| Compound | System | Method | Proportion of V 3d character in the vertically ionised molecular orbital [%] | Proportion of V 4s character in the vertically ionised molecular orbital [%] | Proportion of F 2p character in the vertically ionised molecular orbital [%] | rms radius of the hole orbital for vertical ionization [angstrom] |
|---|---|---|---|---|---|---|
| gaseous VCpF | name: (cyclopentadienyl)fluorovanadium | ωB97M-V//ωB97X-D3(BJ) | 70 | 20 | 6 | 1.3 |